Hf2Cu2Ga (P4/mbm) by r²SCAN -> width of hyperbolic range 0.00 eV, mean interband ε2 from 800 to 2500 nm 36
FeCo (Fd-3m) by r²SCAN -> states at the Fermi level 0.64 per eV per atom
CaCo2(P2O7)2 (P1) by r²SCAN+U -> elastic constant (C11) 156 GPa, elastic constant (C12) 55.1 GPa, elastic constant (C13) 54.1 GPa, elastic constant (C22) 187 GPa, elastic constant (C23) 47.2 GPa, elastic constant (C33) 138 GPa
Ti4MnRh (P4/mmm) by r²SCAN -> wavelength (dip in reflectance) 410 nm, reflectance (dip in reflectance) 50 %
C12H10ClF3O3 (P-1) by r²SCAN+rVV10 -> nearest neighbours (C–H) 1.08 Å, nearest neighbours (C–O) 1.21 Å, nearest neighbours (C–C) 1.34 Å, nearest neighbours (C–F) 1.34 Å, nearest neighbours (C–Cl) 1.72 Å
C12H10Cl3N2Sb (P-1) by r²SCAN+rVV10 shifted to the HSE06 gap -> refractive index at long wavelengths 1.99, electronic permittivity 3.97, refractive index at 589 nm 2.12, birefringence at long wavelengths 0.492, birefringence at 589 nm 0.680, onset of direct absorption at 1 per μm 2.75 eV
Pd2CuIn (I4/mmm) by r²SCAN -> electrons per atom (filled shells, In 5p) 2.2, band centre from the Fermi level (filled shells, In 5p) -3.78 eV
Nb3Mo3AlSn (R3) by r²SCAN -> mean Bader basin volume (Nb) 15.8 Å³, mean Bader basin volume (Mo) 18.6 Å³, mean Bader basin volume (Al) 12.1 Å³, mean Bader basin volume (Sn) 19.7 Å³
LiFeI4 (P-42c) by r²SCAN+U+rVV10 -> hole mass (in the ab plane) 2.9 m_e, hole mass (along c) 1.9 m_e
Ba6S5I (C2/m) by r²SCAN+rVV10 -> states at Fermi level with spin-orbit coupling 0.23 per eV per atom
RbNaSO4 (P2_1/m) by r²SCAN -> quadrupole coupling size (Na) 2.86 MHz, highest NQR line (Na) 1.44 MHz, field gradient Vzz (S) 1.08 ×10²¹ V/m², field gradient's asymmetry (S) 0.18, quadrupole coupling size (S) 1.82 MHz, highest NQR line (S) 0.914 MHz
BaPd2SnSe4 (I-42m) by r²SCAN+rVV10 -> reflectance (450 nm) 27 %, reflectance (550 nm) 34 %, reflectance (633 nm) 31 %, reflectance (650 nm) 31 %
La3PuO4Cl4 (Pmm2) by r²SCAN -> electron density of states mass 5.4 m_e, effective density of conduction states at 300 K 3.1e+20 per cm³, distance to the next conduction band of its spin 0.17 eV, distance to the conduction bottom of the other spin 1.00 eV, hole mass 33 m_e, hole density of states mass 10 m_e
Tl3Ce3PaS8 (R-3m) by HSE -> calculated band gap 1.95 eV
K2PdS2 (Immm) by r²SCAN -> field gradient Vzz (K) 1.56 ×10²¹ V/m², field gradient's asymmetry (K) 0.39, quadrupole coupling size (K) 2.27 MHz, highest NQR line (K) 1.16 MHz, field gradient Vzz (S) -9.54 ×10²¹ V/m², field gradient's asymmetry (S) 0.34
Eu4OI6 (P6_3mc) by r²SCAN+rVV10 -> net moment 2.55 μB/atom
NaPbSI (R3m) by r²SCAN+rVV10 -> mean Bader charge (Na) 0.86 e, mean Bader charge (Pb) 1.02 e, mean Bader charge (S) -1.17 e, mean Bader charge (I) -0.70 e
Ba(BrO3)2 (C2/c) by r²SCAN -> elastic constant (C44) 20.4 GPa, elastic constant (C55) 18.1 GPa, elastic constant (C66) 22.0 GPa, elastic constant (C15) 4.3 GPa, elastic constant (C25) -6.4 GPa, elastic constant (C35) 5.2 GPa
Y4NiS3 (P2/c) by r²SCAN -> states at the Fermi level 0.40 per eV per atom
BaPtPuO6 (P-31c) by r²SCAN -> hole mass (in the ab plane) 7.4 m_e, hole mass (along c) 14 m_e
MnV2Se2S2 (C2/m) by r²SCAN -> shear modulus 42.2 GPa, Young's modulus 106 GPa, Poisson ratio 0.26, density 4.85 g/cm³, hydrostatic bulk modulus 71.9 GPa, universal anisotropy index 0.60
HgCd2Te2Se (Cmc2_1) by r²SCAN+rVV10 -> mean Bader basin volume (Hg) 28.7 Å³, mean Bader basin volume (Cd) 23.8 Å³, mean Bader basin volume (Te) 42.8 Å³, mean Bader basin volume (Se) 33.3 Å³
LaCu4Ge2 (Cmmm) by r²SCAN -> interband ε2 (0.5 eV) 39, interband ε2 (0.75 eV) 30, interband ε2 (1 eV) 25, interband ε2 (1.25 eV) 16, interband ε2 (1.5 eV) 16, interband ε2 (2 eV) 14
C26H24MnN6O2S2 (P-1) by r²SCAN+rVV10 -> field gradient Vzz (Mn) 7.95 ×10²¹ V/m², field gradient's asymmetry (Mn) 0.22, quadrupole coupling size (Mn) 63.4 MHz, highest NQR line (Mn) 18.8 MHz, field gradient Vzz (O) -18.2 ×10²¹ V/m², field gradient's asymmetry (O) 0.29
Tl3BS4 (C2) by r²SCAN+rVV10 -> energy of formation -0.38 eV/atom
CrPuO4(OH)2 (P-1) by r²SCAN -> net moment 0.40 μB/atom
HfNbSb (Pmmn) by r²SCAN -> mean Bader charge (Hf) 1.23 e, mean Bader charge (Nb) 0.35 e, mean Bader charge (Sb) -1.58 e
BaFe2As2 (I4/mmm) by r²SCAN -> interband ε2 (0.5 eV) 6.0, interband ε2 (0.75 eV) 6.4, interband ε2 (1 eV) 4.0, interband ε2 (1.25 eV) 8.2, interband ε2 (1.5 eV) 22, interband ε2 (2 eV) 15
FrLiAm2O4 (Cmcm) by r²SCAN -> mean Bader basin volume (Fr) 33.3 Å³, mean Bader basin volume (Li) 2.9 Å³, mean Bader basin volume (Am) 18.8 Å³, mean Bader basin volume (O) 14.9 Å³
Mn3Fe2Nb(PO4)6 (P1) by r²SCAN+U -> mean Bader charge (Mn) 1.98 e, mean Bader charge (Fe) 1.57 e, mean Bader charge (Nb) 2.99 e, mean Bader charge (P) 3.90 e, mean Bader charge (O) -1.48 e
Mg2Rh2Si (P4/mbm) by r²SCAN -> mean Bader charge (Mg) 1.57 e, mean Bader charge (Rh) -1.90 e, mean Bader charge (Si) 0.66 e
CaY2Zn (P4mm) by r²SCAN -> states at the Fermi level per eV per atom of its element (Ca 3d) 0.57, states at the Fermi level per eV per atom of its element (Y 4d) 0.85, states at the Fermi level per eV per atom of its element (Zn 3d) 0.009